DFT results

We ran HSE06@PBE on the Mg2SSe(100) surface [No. 59] (7.5 Å thick) and found that its calculated smallest direct gap is 2.530 eV.

When Sn2Pd8Pt [No. 71] is calculated with MACE-MPA-0 (machine-learned potential), the lowest optical phonon at the zone centre (negative if imaginary) is 52.54 cm⁻¹.